| Compound | Symmetry | System | Functional | Remark | Result | expt. |
|---|---|---|---|---|---|---|
| α-elemental tin | Fd-3m, #227 | -2.4% uniaxial strain along [110] | WC | - | average DOS within approximately ±0.2 eV of the Fermi level 0.080 states/eV per atom | - |
| CdBa | Pm-3m, #221 | - | PBE | - | average DOS within approximately ±0.2 eV of the Fermi level 0.736 states/eV per atom; mean carrier speed at the Fermi energy 6.111 10⁵ m/s | - |
| Li2InGaTe4 | I-4 | - | r2SCAN | doubtful: it includes the strain energy of another functional's geometry | LiGaTe₂–LiInTe₂ mixing energy (I-42d endmembers as reference) 1.424 meV atom⁻¹ | - |
| indium triphosphide | R-3m, #166 | - | LDA (VWN) | - | average DOS within approximately ±0.2 eV of the Fermi level 0.134 states/eV per atom | - |
| niobium(II) oxide | Pm-3m, #221 | - | MS2 | - | average DOS within approximately ±0.2 eV of the Fermi level 0.349 states/eV per atom | - |
| rhodium aluminide | P6₃/mmc, #194 | - | PET-OMAD-S (machine-learned potential) | without LO-TO splitting | top zone-centre optical mode 370 cm-1 | - |
| AlScN₂ | P3m1, #156 | - | HSE06 | - | computed VBM–CBM gap 4.57 eV | - |
| CsCl-type CuPd | - | - | PBE | - | mean carrier speed at the Fermi energy 3.795 10⁵ m/s; G_Hill 46.57 GPa; Young's modulus (Voigt–Reuss–Hill average) 127.3 GPa; stiffness matrix element C11 179.4 GPa; stiffness matrix element C12 149.4 GPa; stiffness matrix element C44 94.74 GPa | - |
| Bi2O2Se | I4/mmm | +2.25% biaxial strain in the (001) plane, other dimensions held | HSE06@PBE | - | computed VBM–CBM gap 0.90 eV | - |
| hexagonal hafnium diboride | - | - | PET-OMAD-S (machine-learned potential) | - | G_Hill 207.8 GPa; Young's modulus (Voigt–Reuss–Hill average) 477.1 GPa; stiffness matrix element C11 538.1 GPa; stiffness matrix element C12 47.73 GPa; stiffness matrix element C13 127.0 GPa; stiffness matrix element C33 364.3 GPa | shear modulus = 223 GPa (ceramic), Young's modulus = 500 GPa (AlB2 type) |
| InAlCdSe₄ | I-4, #82 | - | PET-OMAD-S (machine-learned potential) | - | V/N 26.5 Å3/atom | - |
| brucite MgH2O2 | P-3m1 | -1% uniaxial strain along [11-20] | GW (G0W0 from PBE) | - | computed VBM–CBM gap 7.48 eV | - |
| NaInS2 | R-3m | - | PET-OMAD-S (machine-learned potential) | - | stiffness matrix element C44 26.83 GPa; VRH Poisson's ratio 0.246; polycrystalline P-wave velocity 4.638 km/s; shear sound speed (polycrystalline) 2.694 km/s; elastic Debye temperature θD 323.7 K | - |
| InPd₂Y | Fm-3m, #225 | - | PET-OMAD-S (machine-learned potential) | - | V/N 18.7 Å3/atom | - |
| half-Heusler CuMgSb | - | - | LDA | - | average DOS within approximately ±0.2 eV of the Fermi level 0.139 states/eV per atom | - |
| Al₃BN₂P₂ | P-4m2, #115 | +2.4% uniaxial strain along [001] | HSE06 | - | computed minimum direct energy gap 1.094 eV | - |